Computed values

r2SCAN predicts that BiLi$_{4}$S$_{8}$Y$_{3}$ (R$\bar{3}$m) has an energy separation ΔE to the next valence band of 0.68 eV.
r2SCAN predicts that O$_{10}$Pb$_{2}$RbTa$_{3}$ (P4/mmm) has an energy separation ΔE to the next valence band of 0.11 eV.
r²SCAN+rVV10 predicts that HITeTh (R3m) has an energy separation ΔE to the next valence band of 0.32 eV.
r2SCAN gives MgO$_{8}$RaSi$_{2}$Sr$_{2}$ (P$\bar{3}$m1) an energy separation ΔE to the next valence band of 0.12 eV.
r2SCAN gives ordered K$_{1.5}$Na$_{0.5}$SnO$_{3}$ (C2/m) an energy separation ΔE to the next valence band of 0.00 eV.
r2SCAN gives Cu$_{2}$GeS$_{4}$Sr (C2) an energy separation ΔE to the next valence band of 0.69 eV.
r2SCAN gives Cs2AgNpO6 (I4/mmm) (remark: Its Ag is formally divalent, but has no moment here. Opposed spins weren't tried, and may lie lower and have a far wider gap, so this state and its values may be false) an energy separation ΔE to the next valence band of 0.14 eV.
r2SCAN predicts that BrClF$_{2}$Sr$_{2}$ (P4mm) has an energy separation ΔE to the next valence band of 0.00 eV.